| Crystal | System | Method | Result |
|---|---|---|---|
| monoclinic (P21/c) HfO2 with Ba on 3.12% of the cation sites and compensating vacancies on 1.56% of the O sites | clamped to the polar phase's (001) plane at -1% biaxial strain, in its own lowest orientation, one quasi-random Hf31BaO63 cell | r2SCAN+rVV10 | Z*(Ba), mean 2.90 e; Z*(Hf), mean 5.13 e; Z*(O), mean -2.57 e |
| Ba-doped polar orthorhombic Hf₀.₅Zr₀.₅O₂ (Pca2₁) with Ba on 3.12% of cation sites and charge-compensating vacancies on 1.56% of O sites | (111) epitaxial film, +2% biaxial strain, alloy modeled by one Zr₁₆Hf₁₅BaO₆₃ SQS | r2SCAN+rVV10 | Z*(Ba), mean 2.83 e; Z*(Hf), mean 5.24 e; Z*(Zr), mean 5.29 e; Z*(O), mean -2.64 e |